crystal	symmetry	system	theory	remark	result
Cu2Mg3Rh	#123	-	GGA-PBEsol	-	bulk modulus B 89 GPa
Nb4Mo3Pt	Pmmm	+3% biaxial strain in the (001) plane	r2SCAN meta-GGA	without LO-TO splitting	top zone-centre optical mode 247 1/cm